First-principles data

Compound & Space group & System & Method & Remark & Result & expt. \\
\hline
Ir2PdGa3 (1 1 0) & No. 123 & d_slab = 8.2 Å & r2SCAN & - & work function 4.96 eV & - \\
SrAl3Si & No. 107 & substitutional germanium impurity at the silicon site, 1 of 5 replaced & PBEsol & - & substitution energy -0.18 eV & - \\
Pd13Cu3 & No. 38 & substitutional nickel impurity at the palladium site (site 3 of 7), 1 of 26 replaced & r2SCAN+rVV10 & doubtful: it includes the strain energy of another functional's geometry & substitution energy -0.02 eV & - \\
Ta2PdS6 & C2/m & Ir substituting for Ta, 1 in 6 & r2SCAN+D3(BJ) & doubtful: the average over energy may be far from the value at the Fermi level itself, and can even change the other way & density of states within about 0.4 eV of the Fermi level 0.109 states/eV per atom & - \\
Ag3Sn & No. 221 & substitutional cadmium impurity at the silver site, 1 of 24 replaced & r2SCAN & - & lattice constant a 4.239 Å; mean distance from the doped site to its 12 nearest neighbours 3.024 Å; change in volume per atom 0.904 % & - \\
SrH4N2 & No. 70 & substitutional lutetium impurity at the strontium site, 1 of 4 replaced & LAK & doubtful & net spin moment of the cell 0.225 μB; largest spin moment on one atom 0.008 μB & - \\
α-quartz SiO2 & P3221 & Sb substituting for Si, 11.1% Sb & r2SCAN & - & lattice constant a 5.034 Å; lattice constant c 5.357 Å; mean distance from the doped site to its 4 nearest neighbours 1.958 Å; change in volume per atom 7.178 % & - \\
Sr2Au2Bi & No. 127 & substitutional copper impurity at the gold site, 1 of 12 replaced & HISS & - & density of states within about 0.4 eV of the Fermi level 0.419 states/eV per atom & - \\
Cs2MnSnTe4 & P-1 & Cu substituting for Mn, 1 in 4 & r2SCAN+rVV10 & doubtful: it includes the strain energy of another functional's geometry & substitution energy 1.71 eV & - \\
Pt5Ni4 & - & (001) film, about 8 Å thick ({210} on the underlying cubic axes), with Au for the outermost Ni & r2SCAN & doubtful & work function 5.07 eV & - \\
Pd7Te & No. 225 & - & vdW-DF & - & density of states within about 0.4 eV of the Fermi level 1.282 states/eV per atom & - \\
stannite copper zinc germanium sulfide & - & substitutional iron impurity at the germanium site, 1 of 4 replaced & HSE06 & - & theoretical widest gap near the Fermi level 1.137 eV; theoretical gap between filled and empty levels 0.000 eV; net spin moment of the cell 4 μB; largest spin moment on one atom 3.804 μB & undoped Cu2ZnGeS4 (stannite, I-42m): band gap 2.25 eV (300 K, direct) \\